Computed values

Formula  Symmetry  System  Theory  Result
Yb2O2(CN2)  P-3m1  (10-10) surface, ending in half a plane of CN2 over YbO  DFT-r2SCAN  outer atoms move out from slab middle (C) -0.25 Å
C<sub>4</sub>H<sub>4</sub>BrCsN<sub>2</sub>O<sub>3</sub>  P2<sub>1</sub>/c  (1 0 0) slab, terminated by Br over CsO  r2SCAN+rVV10  outer atoms move out from slab middle (Br) -0.04 Å
EuAuIn4  Cmcm  (010) surface, ending in half a plane of In over In  DFT-r2SCAN  outer atoms move out from slab middle (In) -0.15 Å
MgCa<sub>3</sub>Si<sub>2</sub>O<sub>8</sub>  P2<sub>1</sub>/c  (1 0 0) slab, terminated by O (out of CaO<sub>2</sub>) over CaO (out of CaO<sub>2</sub>) and Si  DFT-r2SCAN  outer atoms move out from slab middle (O) -0.39 Å
ScPS4  P-1  (001) surface, ending in S over S and S  r2SCAN+rVV10  outer atoms move out from slab middle (S) 0.01 Å
Sn<sub>2</sub>ZnCa<sub>4</sub>  R-3m  (10-11) slab, terminated by Ca over Sn, Ca and Zn  DFT-r2SCAN  outer atoms move out from slab middle (Ca) -0.06 Å
AlLaBa<sub>2</sub>Te<sub>5</sub>  Cmc2<sub>1</sub>  (0 1 0) slab, terminated by LaTe over Te  r2SCAN+rVV10  outer atoms move out from slab middle (La) -0.24 Å; outer atoms move out from slab middle (Te) 0.04 Å
WSc<sub>6</sub>O<sub>12</sub>  R-3  (10-11) slab, terminated by 2 O over Sc  DFT-r2SCAN  outer atoms move out from slab middle (O) -0.06 Å
WCoSr<sub>2</sub>O<sub>6</sub>  P-1  (0 0 1) slab, terminated by half a layer of Co over O  r2SCAN+U  outer atoms move out from slab middle (Co) -0.59 Å
Ca<sub>10</sub>Si<sub>6</sub>F  I-42m  (1 0 1) slab, terminated by half a layer of SiF over Ca  DFT-r2SCAN  outer atoms move out from slab middle (Si) -0.65 Å; outer atoms move out from slab middle (F) -0.32 Å
C<sub>12</sub>H<sub>10</sub>Eu<sub>2</sub>O<sub>16</sub>  P-1  (0 1 0) slab, terminated by O over O and EuH  r2SCAN+rVV10  outer atoms move out from slab middle (O) -0.01 Å
GaZnON  Pca2<sub>1</sub>  (0 1 0) slab, terminated by ZnO over GaN  DFT-r2SCAN  outer atoms move out from slab middle (Zn) -0.20 Å; outer atoms move out from slab middle (O) -0.01 Å